Calculations on the (100) HfZrN surface (Cmmm) (11.2 Å film) with DFT-r2SCAN yield a near-Fermi-level density of states (DOS, window half-width ≈ 0.2 eV) of 0.605 states/eV per atom.
Calculations on TiIrO4 (Cmmm) with vdW-DF-cx yield a near-Fermi-level density of states (DOS, window half-width ≈ 0.2 eV) of 0.367 states/eV per atom.
Calculations on the (11-20) FeCoSi4 surface (R-3m) (3.8 Å film) with DFT-PBE (remark: doubtful) yield a near-Fermi-level density of states (DOS, window half-width ≈ 0.2 eV) of 0.798 states/eV per atom.
With optB88-vdW, we obtain for the (111) Rb2SbCl6 surface (Fm-3m) (11.7 Å film) a near-Fermi-level density of states (DOS, window half-width ≈ 0.2 eV) of 0.400 states/eV per atom.
Calculations on BaSi (barium monosilicide) (Cmcm) with DFT (LDA) yield a near-Fermi-level density of states (DOS, window half-width ≈ 0.2 eV) of 0.358 states/eV per atom.
Calculations on the (100) ZrTiN surface (Pmn2_1) (6.3 Å film) with DFT (LDA) yield a near-Fermi-level density of states (DOS, window half-width ≈ 0.2 eV) of 1.021 states/eV per atom.
Calculations on the (110) Pd2LiBi surface (Fm-3m) (4.6 Å film) with DFT-PBEsol yield a near-Fermi-level density of states (DOS, window half-width ≈ 0.2 eV) of 0.413 states/eV per atom.
With DFT-PBEsol, we obtain for ZrTi4N5 (I4/m) a near-Fermi-level density of states (DOS, window half-width ≈ 0.2 eV) of 0.407 states/eV per atom.
Calculations on the (100) surface of YRu2Si2 (I4/mmm) (8.3 Å film) with r2SCAN+rVV10 (remark: doubtful: the average over energy may be far from the value at the Fermi level itself, and can even change the other way) yield a near-Fermi-level density of states (DOS, window half-width ≈ 0.2 eV) of 0.689 states/eV per atom.
Calculations on a two-dimensional crystal of Ti3SnSe8 (P-3m1) (1 layer) with DFT (LDA) (remark: doubtful) yield a near-Fermi-level density of states (DOS, window half-width ≈ 0.2 eV) of 0.234 states/eV per atom.
With DFT (LDA), we obtain for the (001) surface of Al (Fm-3m) (8.0 Å film) (remark: doubtful) a near-Fermi-level density of states (DOS, window half-width ≈ 0.2 eV) of 0.470 states/eV per atom.
With DFT-PBE, we obtain for HfZrSe4 (R-3m) a near-Fermi-level density of states (DOS, window half-width ≈ 0.2 eV) of 0.327 states/eV per atom.
With DFT-PBE, we obtain for the (11-20) NiCuAl surface (P3m1) (4.0 Å film) a near-Fermi-level density of states (DOS, window half-width ≈ 0.2 eV) of 0.762 states/eV per atom.
With DFT-PBEsol, we obtain for VTaC2 (P4/mmm) a near-Fermi-level density of states (DOS, window half-width ≈ 0.2 eV) of 0.510 states/eV per atom and a Fermi velocity averaged over the Fermi surface of 5.127 10⁵ m/s.
With WC, we obtain for a (100) film of TaMoGe2Si2 (about 8 Å thick (on the ordered crystal's own axes), with Pd for the outermost Ge) a near-Fermi-level density of states (DOS, window half-width ≈ 0.2 eV) of 0.712 states/eV per atom.
Calculations on ZrVSe2Te2 (Pm) with DFT (LDA) yield a near-Fermi-level density of states (DOS, window half-width ≈ 0.2 eV) of 0.612 states/eV per atom, a spin polarization around the Fermi energy of 45.12 % and a maximum site-projected spin moment of 1.021 μ_B.
With DFT (LDA), we obtain for the (001) facet of VSi2 (vanadium disilicide) (Fddd) (12.5 Å film) a near-Fermi-level density of states (DOS, window half-width ≈ 0.2 eV) of 0.729 states/eV per atom.
Calculations on the (100) PtNiGe2 surface (Pmn2_1) (3.6 Å film) with DFT-PBEsol yield a near-Fermi-level density of states (DOS, window half-width ≈ 0.2 eV) of 0.462 states/eV per atom.
With PW91, we obtain for MnZnPd2 (Pmmm) a near-Fermi-level density of states (DOS, window half-width ≈ 0.2 eV) of 0.307 states/eV per atom, a Fermi velocity averaged over the Fermi surface of 6.296 10⁵ m/s, a spin polarization around the Fermi energy of -15.78 % and a maximum site-projected spin moment of 3.907 μ_B.
Calculations on TaWN2 (P-6m2) with DFT-PBEsol yield a near-Fermi-level density of states (DOS, window half-width ≈ 0.2 eV) of 0.409 states/eV per atom and a Fermi velocity averaged over the Fermi surface of 5.563 10⁵ m/s.
With DFT-PBE, we obtain for the (10-11) surface of hcp Rh (P63/mmc) (4.2 Å film) a near-Fermi-level density of states (DOS, window half-width ≈ 0.2 eV) of 2.185 states/eV per atom.
Calculations on the (11-20) surface of RuPt (P-6m2) (9.6 Å film) with LDA (VWN) (remark: doubtful) yield a near-Fermi-level density of states (DOS, window half-width ≈ 0.2 eV) of 1.541 states/eV per atom.
Calculations on a two-dimensional crystal of YCBr (C2/m) (1 layer) with PBE+D3(BJ) yield a near-Fermi-level density of states (DOS, window half-width ≈ 0.2 eV) of 0.269 states/eV per atom.
Calculations on the (111) facet of Pd (palladium) (17.9 Å film) with DFT-PBE yield a near-Fermi-level density of states (DOS, window half-width ≈ 0.2 eV) of 2.300 states/eV per atom.